HSE gives a Si atom (bonded to 2 O at 1.62 Å, 1 N at 1.70 Å and 1 Si at 2.39 Å; bonded to the added N; 0.9 Å into the Si from the interface) at a regular Si-Si bond with added NH (charge 0; 1.4 Å into the Si from the interface) in a stack of SiO2/Si(001) (model 2) (remark: one small model of the interface) an intrinsic-atomic-orbital (IAO) charge of Si (ground state) of 1.38 e.